First-principles data

| Crystal | System | Method | Remark | Result |
|---|---|---|---|---|
| SiO2 on Si(110) | Si dangling bond (backed by three Si, a centre of the Pb family) near the interface, 0.7 Å into the Si from interface 2, total charge 0, reaction: Si• + HF → Si-F + H | LC-ωPBE | one path at one site in one model; the released atom ends up bonded, not free; an end point may not be fully relaxed; more than one step, with one saddle converged; the path dips below its start; not checked against measurements | forward activation energy 0.86 eV |
| Ga dangling bond with two As and one O back-bond near the Al2O3/Ga-terminated GaAs(001) interface | 0.5 Å into the GaAs from interface 2, the lower cation-terminated (001) face of GaAs against Al2O3, total charge 0, reaction: Ga• + H2 → Ga-H + H | HISS | one path at one site in one model; the released atom ends up bonded, not free; not checked against measurements | forward activation energy 0.65 eV; reverse activation energy 0.76 eV; ΔE = E_final − E_initial -0.11 eV |
| dangling bond of O3≡Ge• type near the Ge(001)/GeO2 interface | 3.7 Å into the amorphous GeO2 from interface 2, total charge 0, reaction: Ge• + H2 → Ge-H + H | r2SCAN meta-GGA | one path at one site in one model; not checked against measurements | forward activation energy 1.21 eV; reverse activation energy 0.12 eV; ΔE = E_final − E_initial 1.09 eV |
| a regular O atom near the interface of amorphous HfO2 on amorphous In3GaZn2O8 | 5.5 Å into the amorphous HfO2 from interface 1, total charge +1, reaction: O-H → H on another O, sought towards the channel's middle | HISS | one path at one site in one model; not checked against measurements | forward activation energy 0.38 eV |
| regular zirconium-oxygen bond near the interface of amorphous ZrO2 on amorphous SiO2 | 2.1 Å into the amorphous ZrO2 from interface 1, total charge 0, reaction: Zr-O + H2 → Zr-H + H-O | RPBE | one path at one site in one model; not checked against measurements | forward activation energy 2.26 eV; reverse activation energy 0.33 eV; ΔE = E_final − E_initial 1.93 eV |
| trivalent carbon defect bonded to three silicon atoms near the interface of SiO2 on the polar faces of 4H-SiC | 0.8 Å into the 4H-SiC from interface 2, the C face, (000-1), of 4H-SiC against SiO2, total charge 0, reaction: C• + H2 → C-H + H | LC-ωPBE | one path at one site in one model; the same calculation in HSE06 missed its lab check | forward activation energy 0.11 eV |
| a regular Zn-O bond near the interface of amorphous HfO2 on amorphous InGaZn4O7 | 1.9 Å into the amorphous InGaZn4O7 from interface 2, total charge 0, reaction: among the atoms of Zn-O + HF, a step that breaks Zn-O, Zn-F, O-Hf, Hf-O and O-H and forms Zn-F, O-Hf, O-H and Hf-O | HSE06 hybrid DFT | one path at one site in one model; a more direct path may be much lower; may include a change elsewhere in the stack; not checked against measurements | forward activation energy 1.24 eV; reverse activation energy 0.86 eV |
| a regular In-O bond near the interface of amorphous Al2O3 on amorphous In3GaZn2O8 | 3.3 Å into the amorphous In3GaZn2O8 from interface 2, total charge 0, reaction: In-O + H2O → In-OH + H-O | RPBE | one path at one site in one model; an end point may not be fully relaxed; not checked against measurements | forward activation energy 0.37 eV; reverse activation energy 0.50 eV; ΔE = E_final − E_initial -0.13 eV |
| •Si≡Si3 defect near the Al2O3/Si(001) interface | 0.9 Å into the Si from interface 1, the upper (001) face of Si against Al2O3, total charge 0, reaction: Si-H → H in one of that atom's back bonds | r2SCAN meta-GGA | one path at one site in one model; the same calculation in HSE06 missed its lab check | forward activation energy 1.66 eV; reverse activation energy 0.71 eV; ΔE = E_final − E_initial 0.95 eV |
| O vacancy near the monoclinic-HfO2(001)/amorphous-SiO2 interface | 0.8 Å into the monoclinic HfO2 from interface 2, total charge +1, reaction: H in the O vacancy → the vacancy + H on a nearby anion | HSE06 hybrid DFT | one path at one site in one model; not checked against measurements | forward activation energy 2.37 eV; reverse activation energy 0.39 eV; ΔE = E_final − E_initial 1.97 eV |
| near-interfacial V_O in model 2 of an amorphous SiO2/InGaZnO4 bilayer, both layers amorphous | 0.5 Å into the amorphous InGaZnO4 from interface 1, total charge +2, reaction: H in the O vacancy + H on a nearby anion → the vacancy + H2 | HISS | one path at one site in one model; an end point may not be fully relaxed; the reactants have a lower arrangement; not checked against measurements | forward activation energy 1.02 eV; ΔE = E_final − E_initial 0.14 eV |
| O vacancy near the amorphous SiO2/β-Ga2O3(-201) interface | 1.0 Å into the β-Ga2O3 from interface 1, total charge +1, reaction: H in the O vacancy → the vacancy + H on a nearby anion | HISS | one path at one site in one model; not checked against measurements | forward activation energy 1.84 eV; reverse activation energy 2.60 eV; ΔE = E_final − E_initial -0.75 eV |
| near-interface As dangling bond backed by Al, Ga and In (one each) in an Al2O3 on As-terminated In0.5Ga0.5As(001) stack | 1.1 Å into the In0.5Ga0.5As from interface 1, the upper As-terminated (001) face of In0.5Ga0.5As against Al2O3, total charge 0, reaction: As-H → bare As + H in a nearby bond | RPBE | one path at one site in one model; the bonds that change differ from those named; not checked against measurements | forward activation energy 1.08 eV; reverse activation energy 0.32 eV; ΔE = E_final − E_initial 0.76 eV |
| •Si≡N3 defect near the interface of Si3N4 on polar-face GaN | 5.1 Å into the amorphous Si3N4 from interface 2, the N face, (000-1), of GaN against Si3N4, total charge 0, reaction: Si-H + H′2 → Si-H′ + HH′ | r2SCAN+rVV10 | one path at one site in one model; a route with other bond changes is lower; not checked against measurements | forward activation energy 2.65 eV; reverse activation energy 2.65 eV |
| an N dangling bond (backed by two Si) near the interface of Si2N2O on Si(001) | 0.9 Å into the amorphous Si2N2O from interface 1, total charge 0, reaction: N• + H2 → N-H + H | r2SCAN+rVV10 | one path at one site in one model; the released atom ends up bonded, not free; an end point may not be fully relaxed; more than one step, with one saddle converged; the path dips below its start; not checked against measurements | forward activation energy 1.06 eV |
| oxygen vacancy near the a-Al2O3/a-InGaZn4O7 interface | 0.2 Å into the amorphous Al2O3 from interface 1, total charge +1, reaction: H in the O vacancy → the vacancy + H on a nearby anion | r2SCAN meta-GGA | one path at one site in one model; may include a change elsewhere in the stack; not checked against measurements | forward activation energy 1.21 eV; reverse activation energy 1.22 eV; ΔE = E_final − E_initial -0.01 eV |
| Si dangling bond with back-bonds to two Si and one O near the interface between SiO2 and Si0.75Ge0.25(001) pseudomorphic to Si | 0.7 Å into the Si0.75Ge0.25 from interface 2, total charge 0, reaction: Si-H + HF → Si-F + H2 | HISS | one path at one site in one model; an end point may not be fully relaxed; not checked against measurements | forward activation energy 1.45 eV |
| O vacancy near an interface of the HfO2/SiO2/Si(001) stack | 0.1 Å into the amorphous HfO2 from interface 2, the first interface of SiO2 with HfO2, total charge +1, reaction: H in the O vacancy → the vacancy + H on a nearby anion | HISS | one path at one site in one model; not checked against measurements | forward activation energy 2.08 eV |
| a regular Ga-O bond near the interface of amorphous HfO2 on amorphous InGa3Zn2O8 | 2.2 Å into the amorphous InGa3Zn2O8 from interface 1, total charge 0, reaction: Ga-O + H2 → Ga-H + H-O | RPBE | one path at one site in one model; the bonds that change differ from those named; not checked against measurements | forward activation energy 1.41 eV; reverse activation energy 1.33 eV; ΔE = E_final − E_initial 0.08 eV |
| a regular Ga-O bond near the interface of amorphous Al2O3 on amorphous InGaZnO4 | 2.3 Å into the amorphous InGaZnO4 from interface 1, total charge 0, reaction: among the atoms of Ga-O + HF, a step that breaks Ga-O and O-H and forms O-H | HSE06 hybrid DFT | one path at one site in one model; a more direct path may be much lower; not checked against measurements | forward activation energy 0.40 eV; reverse activation energy 0.64 eV |
| threefold-coordinated N with a dangling bond (bonded to two Ga and one Al) near SiO2/Al0.25Ga0.75N interfaces on polar Al0.25Ga0.75N faces | 0.8 Å into the Al0.25Ga0.75N from interface 2, the N face, (000-1), of Al0.25Ga0.75N against SiO2, total charge 0, reaction: N• + H2 → N-H + H | RPBE | one path at one site in one model; the start is hardly a minimum; the reactants have a lower arrangement; not checked against measurements | forward activation energy 0.00 eV; ΔE = E_final − E_initial -0.62 eV |
| O-vacancy center near the dielectric/semiconductor interface of HfO2/SiO2/s-Si0.75Ge0.25(001) (strained to Si) | 0.7 Å into the amorphous SiO2 from interface 1, the upper (001) face of Si0.75Ge0.25 against SiO2, total charge 0, reaction: Si-Si + H2 → Si-H + H-Si | RPBE | one path at one site in one model; the reactants have a lower arrangement; not checked against measurements | forward activation energy 1.08 eV; ΔE = E_final − E_initial -1.15 eV |
| a regular Zn-O bond near the interface of amorphous HfO2 on amorphous InGaZnO4 | 0.4 Å into the amorphous HfO2 from interface 1, total charge 0, reaction: among the atoms of Zn-O + HF, a step that breaks Ga-O, Ga-O, Zn-O, Zn-O, O-H, Hf-O and Hf-O and forms Zn-O, O-H and Hf-O | HISS | one path at one site in one model; a more direct path may be much lower; more than one step, with one saddle converged; not checked against measurements | forward activation energy 2.18 eV; reverse activation energy 2.55 eV |
| •N=Si2 center near the Si3N4 interface with polar Al0.25Ga0.75N surfaces | 3.3 Å into the amorphous Si3N4 from interface 2, the N face, (000-1), of Al0.25Ga0.75N against Si3N4, total charge 0, reaction: N• + H2 → N-H + H | HSE06 hybrid DFT | one path at one site in one model; the released atom ends up bonded, not free; an end point may not be fully relaxed; more than one step, with one saddle converged; the reactants have a lower arrangement; not checked against measurements | forward activation energy 0.41 eV |